When CuAu-ordered Ga0.5Al0.5As (-0.8% [001] uniaxial strain) is calculated with DFT (PBEsol) (remark: doubtful), the average electron effective mass is 0.08 mₑ. We ran GW (G₀W₀@PBE) on α-B [R-3m] and found that its calculated lowest direct band-gap energy E_dir is 2.252 eV. Experiment gives B (amorphous) a smallest direct gap of 2.08 eV (298 K, onset of direct absorption, tentative assignment, 0.37 um film, optical absorption).